DFT results

Within TASK, an O vacancy with added NH near the interface of amorphous SiO2 on amorphous InGaZnO4 (5.6 Å into the amorphous SiO2 from interface 1) (remark: one site in one model; the same calculation in HSE06 missed its lab check) is found to have a +1/0 trap level above the valence band edge of amorphous InGaZnO₄ of 0.31 eV.